Computed values

crystal; space group; case; theory; density of states within about 0.4 eV of the Fermi energy [states/eV per atom]
B₃Ba₄N₆Sr; Im3̄m, no. 229; calcium substituting for barium, substituted fraction x = 1/8; r²SCAN; 0.435
La₂Pt₂Y; P4/mbm, no. 127; neutral vacancy on the platinum sublattice, 30-atom supercell; PBEsol; 0.988